DFT results

Formula & Symmetry & System & experiment & Functional & Remark & Calculated bandgap energy [eV] \\
\hline
trigonal Ag1 Al6 Cu1 Ni2 & P3m1 & - & - & HSE06 & - & 0.00 \\
monoclinic C$_{18}$H$_{19}$Cl$_2$FeN$_6$O$_3$S$_2$ & Cc & - & - & HSE06 & - & 1.88 \\
Zn5HgSe3Te3 & P3m1 & +2.25% shear strain between [11-20] and [1-100] & - & PBEsol & - & 0.19 \\
rhombohedral Al2 O6 Sr1 Zr1 & R32 & on the lattice of BaAl2ZrO6 & - & PBE0-1/3 & - & 6.49 \\
orthorhombic As1 Ge1 Ru2 Sr1 & Fmm2 & Fmm2 order & - & rSCAN & - & 0.00 \\
orthorhombic Ca1 O3 Zn2 & Immm & at 10 GPa & - & B3LYP & - & 3.57 \\
monoclinic ordered GeS$_{1.5}$Se$_{0.5}$ & Cm & - & - & GW (G₀W₀@HSE06) & - & 3.74 \\
rhombohedral C4 Cl3 Co1 O4 Si1 & R3 & +1.5% uniaxial strain along [11-20], other dimensions held & - & rVV10 & - & 3.38 \\
trigonal Cl6 Cs1 In1 Zn1 & P312 & - & - & GW (G₀W₀@r²SCAN) & - & 6.54 \\
trigonal ordered MoReS$_{3.5}$Se$_{0.5}$ & P3m1 & - & - & vdW-DF-cx & - & 0.00 \\
ε-Co$_3$N & - & -1.6% biaxial strain in the (10-10) plane & - & HSEsol & - & 0.00 \\
K3MnO4 & I-42m & - & - & HSE06 & - & 3.80 \\
orthorhombic Fe5 Ge2 & Ibam & - & - & r2SCAN & doubtful: it relaxed to a cell whose proportions differ from the given one's by over 8% & 0.00 \\
B2 VRu & Pm$\bar{3}$m & - & band gap = 0 eV (CsCl type, a metal, no gap) & HISS & - & 0.00 \\
tetragonal Ir9 Ta1 V2 & P4/mmm & - & - & HSEsol & - & 0.00 \\
orthorhombic Co6 Ge5 Ta1 & Cmmm & - & - & PBEsol & - & 0.00 \\